First-principles data

Calculations on an isolated pair of neutral Ar and Rb atoms (lowest electronic state found, spin-unrestricted) with scalar-relativistic r2SCAN yield a number of excess majority-spin electrons at a distance of 0.2 Å of 1, a number of excess majority-spin electrons at a distance of 0.25 Å of 1, a number of excess majority-spin electrons at a distance of 0.3 Å of 1, a number of excess majority-spin electrons at a distance of 0.35 Å of 1, a number of excess majority-spin electrons at a distance of 0.4 Å of 1 and a number of excess majority-spin electrons at a distance of 0.45 Å of 1.